Simulation summary

PET-OMAD-S (machine-learned potential) predicts that TiVGa5 (space group Pmc21) (+2% biaxial strain in the (010) plane, other dimensions held) has an energy relative to the unstrained cell of 9.366 meV/atom and a mean in-plane stress, positive in tension of 4.642 GPa.